Calculated properties

| crystal | case | functional | remark | out-of-plane electric field in the film (negative when opposite to the polarization) [MV/cm] |
|---|---|---|---|---|
| wurtzite-phase Zn₀.₆₇Mg₀.₃₃O (0001) layer between two grounded Ru (0001) contacts | ordered-alloy slab of 8 cation planes, minority cations forming zigzag chains, hcp Ru strained to be commensurate with the slab, abrupt single-domain approximation | LDA on r2SCAN+rVV10 geometries | not checked against measurements; a band edge is near the Fermi level in r2SCAN+rVV10, so carriers may spill into the film | 5.2 |
| shorted metal-ferroelectric-metal structure of Pca2_1 HfO₂(001) with Mo(110) as top and bottom electrodes | 8 cation planes thick, bcc Mo strained to fit the film, abrupt single-domain model, polarization counted from cubic fluorite, with 1/2 O removed and 1/2 N added for each outermost cation at its top interface, polarized away from the top interface | TASK on r2SCAN+rVV10 geometries | not checked against measurements | 1.6 |